Simulation summary

With GFN1-xTB (tight binding), we obtain for PtCo2NiSi8 in C2/m a lowest ω_opt(Γ) (< 0 if imaginary) of -25.49 cm-1.
Calculations on ZnIn2SiO6 in P4/mmm with DFT-PBEsol yield a lowest ω_opt(Γ) (< 0 if imaginary) of -276.9 cm-1.